DFT results

Q: What does MACE-MPA-0 (machine-learned potential) give for AlNi₂Ti (space group Fm3̄m, #225) (-1.6% biaxial strain parallel to (001))?
A: The energy relative to the unstrained cell is 2.244 meV/atom and the mean in-plane stress, positive in tension is -1.657 GPa.

Task: estimate the DFT (PBEsol) result for Cr3FeCo4 (space group I4/mmm) (-1.5% biaxial strain in the (001) plane) (remark: doubtful).
Answer: net magnetic moment 0.00 μB/atom

Q: What does HSE06 hybrid DFT give for Cs2InH5 (space group P4/mmm)?
A: The formation energy is -0.10 eV/atom.

Q: What does DFT (PBEsol) give for a 2D form of silver(I) fluoride (AgF) (+1% in-plane biaxial strain)?
A: The work function is 7.22 eV.

Q: What does HSE06 hybrid DFT give for CuPd₃Mg₄ (space group R3̄m, #166)?
A: The bulk modulus is 88 GPa.

Task: estimate the DFT (PBEsol) result for WCo6 (space group I4/mmm).
Answer: volume 11.1 Å³/atom

Task: estimate the MACE-MPA-0 (machine-learned potential) result for Cs2CuSnTeSe3 (space group Cm).
Answer: bulk modulus 16 GPa

Task: estimate the r2SCAN meta-GGA result for InAg₂SbSe₄ (space group Ama2, #40).
Answer: volume 28.8 Å³/atom